DFT results

Compound & System & Method & Sr effective coordination number & Mean bond length at Sr sites [Å] & Zr effective coordination number & Mean bond length at Zr sites [Å] & O effective coordination number & Mean bond length at O sites [Å] \\
\hline
Sr-doped antipolar orthorhombic Pbca ZrO2 with 3.12% Sr on the cation sites and 1.56% charge-compensating O vacancies on the O sites & Zr31SrO63 SQS supercell, one configuration, matched to the polar phase's (111) plane at 0% biaxial strain, own lowest-energy orientation & r2SCAN+rVV10 & 6.3 & 2.456 & 6.7 & 2.148 & 3.4 & 2.148 \\